At the r²SCAN level, TaO2(ClO2) (space group P21) shows an electronic dielectric constant of 3.91, a min. optical phonon freq. (Γ point) of 49 cm-1, a maximum phonon frequency ω_max at Γ (with NAC) of 945 cm-1, a combined spectral width of the hyperbolic regions of 611 cm-1 and a lowest IR-active phonon frequency of 80 cm-1.